DFT-HSE06 predicts that HgZn2SeTe2 (Imm2, no. 44) (+0.5% uniaxial strain along [010]) has a min. optical phonon freq. at Γ (imag. as negative) of 31.03 1/cm. DFT-PBEsol predicts that intermetallic MoPt2Zn (P4/mmm, no. 123) has a min. optical phonon freq. at Γ (imag. as negative) of 93.15 1/cm.